First-principles data

We ran DFT (r2SCAN) on the (1 0 0) MgYSc surface in #129 (8.4 Å film) and found that its mean distance to the nearest neighbour is 3.180 Å, its distance between the film's outermost nuclei is 6.887 Å and its shortest distance between two atoms is 3.049 Å.
When the (0 0 1) Y₃Cu₂Zn₄ surface in #12 (15.1 Å film) is calculated with DFT-PBEsol, the density of states within about 0.2 eV of the Fermi level is 0.881 states/eV per atom.
When a neutral arsenic-on-indium antisite defect (As_In) in InGa₃PAs₃ in #25 (32-atom cell) is calculated with DFT (r2SCAN), the mean outward shift of the defect site's first shell of neighbours is 0.000 Å and the largest shift of a host atom is 0.037 Å.
When oxygen on the fluorine site (O_F) in PrSF in #129 (25% O) is calculated with DFT-PBEsol, the lattice constant a is 3.866 Å, the lattice constant c is 6.778 Å, the mean distance from the doped site to its 8 nearest neighbours is 2.550 Å and the change in volume per atom is -2.483 %.
When a neutral Se-on-Ni antisite (4-fold site) in PdNi5Se8 in I-4m2 (28-atom cell, from the pure elements) is calculated with DFT-PBEsol, the formation energy is 1.66 eV.
When the (1 0 0) Ga₃NPSb surface in #44 (5.5 Å film) is calculated with DFT (r2SCAN), the mean distance to the nearest neighbour is 2.208 Å, the distance between the film's outermost nuclei is 4.864 Å and the shortest distance between two atoms is 1.935 Å.
We ran PET-OMAD-S+D3(BJ) (machine-learned potential) on CdSn2I6 in C2/m and found that its volume is 35.3 Å³/atom.
When the (0 1 0) La₆GeTe₅ surface in #12 (20.2 Å film) is calculated with DFT (r2SCAN), the mean distance to the nearest neighbour is 3.114 Å, the distance between the film's outermost nuclei is 18.53 Å and the shortest distance between two atoms is 2.922 Å.
When SrCa₃Ge₂ in #26 is calculated with DFT (r2SCAN), the hole mass (harmonic mean over directions) is 0.406 m_e.
When Li substituting for Cu in L11 PtCu in R-3m (1 in 16) is calculated with DFT-PBEsol, the lattice constant a is 2.703 Å, the lattice constant c is 12.65 Å, the mean distance from the doped site to its 12 nearest neighbours is 2.669 Å and the change in volume per atom is -0.044 %.
When the (1 1 0) ScZrIrAg surface in #216 (9.3 Å film) is calculated with DFT (r2SCAN), the density of states within about 0.2 eV of the Fermi level is 0.768 states/eV per atom.
We ran DFT (r2SCAN) on Ba₂Ir₃O₈ in #12 and found that its density of states within about 0.4 eV of the Fermi level is 0.438 states/eV per atom.
When a neutral Pt interstitial in LaPt3Cu2 in P6/mmm (36-atom cell) is calculated with DFT (r2SCAN), the density of states within about 0.4 eV of the Fermi level is 0.434 states/eV per atom.
When Al2Rh2Ni3Ag in P-4m2 is calculated with mBEEF, the magnetic moment is 0.22 μB/atom.
When the (1 0 0) YWN₃ surface in #40 (5.6 Å film) is calculated with DFT (LDA), the ionization potential is 4.34 eV.
When a neutral N vacancy (site 1 of 3) in HfNb5C3N3 in P3m1 (48-atom cell, from the pure elements) is calculated with hybrid DFT (HSE06) (remark: doubtful: it includes the strain energy of another functional's geometry), the formation energy is 3.01 eV.
We ran DFT-PBEsol on the (010) surface of Hg2Zn2S3Se in Cm (4.0 Å film) and found that its ionization potential is 5.90 eV.
When cesium on the francium site (Cs_Fr) in FrVTe₂ in #15 (25% Cs) is calculated with MS-PBEl, the calculated gap between filled and empty levels is 0.077 eV.
We ran DFT (r2SCAN) on a neutral rubidium-site vacancy (V_Rb) (16-fold site) in Rb₂NiAs₂ in #63 (30-atom cell) and found that its mean outward shift of the defect site's first shell of neighbours is -0.056 Å and its largest shift of a host atom is 0.328 Å.
When titanium on the yttrium site (Ti_Y) in Ba₃YSb₃ in #15 (1 in 4) is calculated with hybrid DFT (HSE06), the calculated widest gap near the Fermi level is 0.639 eV, the calculated gap between filled and empty levels is 0.639 eV, the net spin moment of the cell is 1 μB and the largest spin moment on one atom is 1.072 μB.
We ran DFT-PBEsol on Cs₂Ca₂AsSb in #99 and found that its bulk modulus is 20 GPa.
When the (11-20) ZnInAsTe surface in #160 (8.6 Å film) is calculated with hybrid DFT (HSE06), the mean distance to the nearest neighbour is 2.536 Å, the distance between the film's outermost nuclei is 7.075 Å and the shortest distance between two atoms is 2.425 Å.
When the (0001) La₂Pd₆B surface in #164 (15.9 Å film) is calculated with hybrid DFT (HSE06), the calculated band gap is 0.00 eV.
We ran DFT (LDA) on a neutral carbon-site vacancy (V_C) (site 2 of 5) in Zr₂Nb₂WC₅ in #8 (30-atom cell) and found that its density of states within about 0.4 eV of the Fermi level is 0.306 states/eV per atom.